With r2SCAN, we obtain for ordered BaSr₀.₇₅Ca₀.₂₅Bi (I-42m) (remark: doubtful: the cell and its end members may not have kept one structure) an energy of mixing from BaCaBi and BaSrBi in the P4/nmm structure of 4.816 meV/atom.